Calculated properties

- CrSi2-type NbGe2, isolated V solute atom: r2SCAN (remark: it replaces Nb; with a chemical potential of -0.99 eV for the replaced atom) heat of solution from its element -0.25 eV